## CdCl2, S on the Cl site in a sheet, 1 in 24
GGA-PBEsol results
remark: doubtful
CBM depth below vacuum: 6.98 eV